## Au6Sn2Bi3Sb (space group Amm2, no. 38)
r²SCAN+SOC results
remark: doubtful: it includes the strain energy of another functional's geometry
excess enthalpy over a mechanical mixture of I4/mmm Au3SnSb2 and I4/mmm Au3SnBi2: 2.076 meV per atom

## Au3SnBiSb (space group Cmcm)
AM05 results
remark: doubtful: it includes the strain energy of another functional's geometry
excess enthalpy over a mechanical mixture of I4/mmm Au3SnSb2 and I4/mmm Au3SnBi2: 6.101 meV per atom